Calculated properties

* Cu2BaGeSe2S2 [P3121]: r2SCAN mass density 4.99 g/cm^3, decomposition energy (negative if stable) 10 meV/atom, atomisation energy per atom 3.99 eV/atom
* RhPtLiO4 [P4122]: r2SCAN mass density 7.73 g/cm^3, decomposition energy (negative if stable) -5 meV/atom, atomisation energy per atom 4.58 eV/atom